Simulation summary

Crystal & Symmetry & System & Functional & Result \\
\hline
CuInTiS4 & Imma & electrons & HSE06 + spin-orbit coupling & Seebeck coefficient at 300 K (doping 1e+18 per cm³) -397 μV/K; Seebeck coefficient at 300 K (doping 1e+19 per cm³) -211 μV/K; Seebeck coefficient at 300 K (doping 1e+20 per cm³) -86 μV/K; Seebeck coefficient at 300 K (doping 1e+21 per cm³) -28 μV/K \\
BeAlB & F-43m, #216 & valence-band holes & HSE06 + spin-orbit coupling & Seebeck coefficient at 300 K (doping 1e+18 per cm³) 462 μV/K; Seebeck coefficient at 300 K (doping 1e+19 per cm³) 322 μV/K; Seebeck coefficient at 300 K (doping 1e+20 per cm³) 140 μV/K; Seebeck coefficient at 300 K (doping 1e+21 per cm³) 32 μV/K \\
LaPt5 & P6/mmm, #191 & - & PBEsol + spin-orbit coupling & phonon energy below which half of the resistivity at 77 K lies 9.3 meV \\
Na2CuF4 & P2_1/c, #14 & 300 K & r²SCAN & frequency below which heat is carried (50%) 66 cm-1; frequency below which heat is carried (90%) 214 cm-1 \\